Au2Ag4Sr (space group Cmmm) | r2SCAN | 4d-projected electron count per Ag site in the occupied bands: 9.9 | occupied Ag 4d band center relative to the Fermi level: -4.69 eV | 5d-projected electron count per Au site in the occupied bands: 9.8 | occupied Au 5d band center relative to the Fermi level: -4.55 eV
V3TiO8 (space group Cc) | r²SCAN+U | 3d-projected electron count per Ti site in the occupied bands: 1.9 | centroid of the occupied Ti 3d PDOS (E_VBM = 0): -4.82 eV | 3d-projected electron count per V site in the occupied bands: 2.9 | centroid of the occupied V 3d PDOS (E_VBM = 0): -4.10 eV | 2p-projected electron count per O site in the occupied bands: 4.9 | centroid of the occupied O 2p PDOS (E_VBM = 0): -4.43 eV
Ag2NdGe2 (space group I4/mmm) | r2SCAN | 4p-projected electron count per Ge site in the occupied bands: 3.2 | occupied Ge 4p band center relative to the Fermi level: -3.26 eV
CdFrCl3 (space group Pm-3m) | r²SCAN+rVV10 | 4d-projected electron count per Cd site in the occupied bands: 10 | centroid of the occupied Cd 4d PDOS (E_VBM = 0): -6.71 eV | 3p-projected electron count per Cl site in the occupied bands: 5.7 | centroid of the occupied Cl 3p PDOS (E_VBM = 0): -1.19 eV
CdRbAsCl6 (space group P312) | r²SCAN+rVV10 | 4p-projected electron count per Rb site in the occupied bands: 6.0 | centroid of the occupied Rb 4p PDOS (E_VBM = 0): -8.95 eV | 4d-projected electron count per Cd site in the occupied bands: 10 | centroid of the occupied Cd 4d PDOS (E_VBM = 0): -6.92 eV | 4s-projected electron count per As site in the occupied bands: 2.0 | centroid of the occupied As 4s PDOS (E_VBM = 0): -8.83 eV
C12H15N3S2 (space group Cc) | r²SCAN+rVV10 | 2p-projected electron count per C site in the occupied bands: 2.8 | centroid of the occupied C 2p PDOS (E_VBM = 0): -5.04 eV | 1s-projected electron count per H site in the occupied bands: 0.7 | centroid of the occupied H 1s PDOS (E_VBM = 0): -5.29 eV | 2p-projected electron count per N site in the occupied bands: 3.5 | centroid of the occupied N 2p PDOS (E_VBM = 0): -4.74 eV
InAu5Cu4 (space group P4/mmm) | r2SCAN | 5p-projected electron count per In site in the occupied bands: 2.4 | occupied In 5p band center relative to the Fermi level: -4.40 eV
Li2Rb2GeO4 (space group P-1) | r2SCAN | 4p-projected electron count per Rb site in the occupied bands: 6.0 | centroid of the occupied Rb 4p PDOS (E_VBM = 0): -9.55 eV | 4s-projected electron count per Ge site in the occupied bands: 0.6 | centroid of the occupied Ge 4s PDOS (E_VBM = 0): -5.85 eV | 4p-projected electron count per Ge site in the occupied bands: 1.0 | centroid of the occupied Ge 4p PDOS (E_VBM = 0): -3.03 eV